First-principles data

Rh(CH<sub>2</sub>CHCH<sub>2</sub>)<sub>2</sub>(a) → Rh(CH<sub>2</sub>CHCH<sub>2</sub>)(CH<sub>2</sub>CHCH)(a) + H(a) on the Rh(211) facet by harmonic transition-state theory on rev-vdW-DF2 (remark: this method missed its lab check on barriers) -> log10 of the rate constant of the forward reaction in s⁻¹ at 200 °C 8.4, log10 of the rate constant of the forward reaction in s⁻¹ at 300 °C 9.3, log10 of the rate constant of the forward reaction in s⁻¹ at 400 °C 9.9, log10 k<sub>b</sub> (s⁻¹ per site, unit coverages) at 300 °C 5.4
gas-phase reaction InCl2(NCO) → InCl2 + NCO by r2SCAN-D4//PBE0-D3(BJ) (remark: not checked against measurements) -> bond dissociation enthalpy, ΔH_298 323.0 kJ/mol
hexagonal Laves phase LuOs<sub>2</sub> by RPBE (remark: not checked against measurements) -> (ħω_p,a)² 9.88 eV², c-axis Drude plasma energy squared 25.8 eV²
gas-phase ion-pair formation e⁻ + SiEtF2 → SiEtF⁺ + F⁻ + e⁻ by B2GP-PLYP-D3(BJ)//ωB97X-D3(BJ) (remark: not checked against measurements) -> thermochemical threshold at 0 K 10.31 eV